Computed values

At the r²SCAN + T-matrix and Boltzmann transport level, interstitial Cr in 4H-SiC (space group P63mc) (4H polytype, charge +1, 1 unpaired electron, no free-carrier scattering, 1e20 defects/cm³, 300 K, relaxation-time approximation) (remark: this method missed its lab check on dopants that give free carriers; the defect's scattering is probably a little low; leaves out scattering by the defect's spin or reorientation) shows an upper cutoff frequency for 50% of the cumulative phonon thermal conductivity of 3.3 THz and a phonon mean free path at 50% cumulative thermal conductivity of 1000 nm. According to PBEsol (partly with r²SCAN force constants) + T-matrix and Boltzmann transport, Ba on the In site (BaIn) in bixbyite In2O3 (S6-symmetric In site, charge -1, no free-carrier scattering, 1e20 defects/cm³, 300 K, relaxation-time approximation) (remark: the same calculation in r2SCAN missed its lab check on dopants that give free carriers; the defect's scattering is probably a little low; rough, as an atom is too loosely held to be harmonic) has an upper cutoff frequency for 50% of the cumulative phonon thermal conductivity of 1.5 THz and a phonon mean free path at 50% cumulative thermal conductivity of 70 nm.